Compound	Space group	Case	Functional	Remark	Result
YFeGe	No. 139	Pb replacing Ge (PbGe), site fraction 1/10	GGA-PBEsol	-	unit-cell edge length a 4.040 angstrom; lattice constant c 13.36 angstrom; mean dopant-site bond length (CN = 4) 2.655 angstrom; ΔV/V (per-atom volumes) 2.076 %
Sr3Pd2As3	No. 11	neutral antisite As on the Pd sublattice (AsPd), pure-element reservoirs, 32-atom supercell	OFR2	doubtful: it includes the strain energy of another functional's geometry	defect formation enthalpy ΔHf 0.91 eV
In7AlP6As2	No. 160	neutral missing P atom (VP) (site 6 of 6), 48-atom supercell	HSE	doubtful	total spin moment ms of the cell 1 μ_B
(100) CrFeCo2 surface	No. 119	thickness t = 3.5 Å	HSE	doubtful	work function 4.16 eV
Ga8Se3S5	P1	neutral Ga vacancy (site 2 of 8), 32-atom cell	TASK	-	largest local spin magnetic moment μ_spin 0.310 μ_B
Sr2AuAl	No. 160	-	r2SCAN+SOC	doubtful	mean carrier speed at the Fermi energy 3.761 10⁵ m/s
(110) Ti5Rh4Pd surface	No. 123	thickness t = 8.2 Å	HISS	-	density of states within about 0.2 eV of the Fermi energy 0.587 states/eV per atom
alpha-RuI3	No. 148	2D form, 3-layer-thick film	r2SCAN+rVV10+SOC	-	work function 5.47 eV
CoIrAl2O8	No. 71	-	OFR2	-	density of states within about 0.4 eV of the Fermi energy 0.392 states/eV per atom; near-EF spin polarization -23.81 %; largest local spin magnetic moment μ_spin 0.545 μ_B
tetragonal CsO2	-	neutral interstitial N atom (N(i)), 24-atom supercell	r²SCAN	-	displacement d_max of the most displaced host atom 1.442 angstrom
Ta5AlSi2	No. 140	-	MS-PBEl	-	density of states within about 0.4 eV of the Fermi energy 0.283 states/eV per atom
Pt14BiSi20	No. 6	intermediate defect pair	r²SCAN	-	shortest Bi–Bi distance 3.954 angstrom
ScAgZrSe4	No. 74	Al replacing Sc (AlSc), site fraction 1/4	r2SCAN+SOC	doubtful: it includes the strain energy of another functional's geometry	energy of substitution 2.86 eV
W3VS4Se4	No. 8	neutral missing W atom (Va(W)) (site 1 of 3), 24-atom supercell	MVS	-	density of states within about 0.4 eV of the Fermi energy 0.383 states/eV per atom
(110) AgBi3O4Br2 surface	No. 38	thickness t = 5.9 Å	HSE12	-	calculated band gap Eg 3.49 eV
CrFe3Co8	No. 8	-	PBEsol+DMFT	-	calculated band gap Eg 0.00 eV
(100) RbAuSeS2 surface	No. 15	thickness t = 9.1 Å	rev-vdW-DF2	doubtful: the cells may differ in a second way, such as a distortion that only some of them made, so their differences needn't come from the stated change	ionisation energy 4.94 eV
Cs2SnF6	No. 164	-	TPSS	-	mean atomic volume 21.0 Å^3/atom
BiSO	No. 139	-	r2SCAN+D3(BJ)-ATM	doubtful	harmonic mean of the directional hole effective masses 0.315 mₑ
Sr3CaRu2O9	No. 14	Zr replacing Sr (ZrSr) (site 3 of 3), site fraction 1/12	r²SCAN	not the ground state	energy of substitution -1.50 eV
(100) Y2Ge3N4O3 surface	No. 113	thickness t = 7.8 Å	HSE	-	calculated band gap Eg 2.02 eV
Hf3Pd3Zn2	No. 193	In replacing Zn (InZn), site fraction 1/8	HSE	-	energy of substitution -0.13 eV
MgBeZn2O4	No. 121	neutral missing Zn atom (VZn), pure-element reservoirs, 40-atom supercell	HSE	doubtful: it includes the strain energy of another functional's geometry	defect formation enthalpy ΔHf 6.77 eV
AgAl6	No. 139	-	MACE-MPA-0 (machine-learned potential)	-	mean atomic volume 16.6 Å^3/atom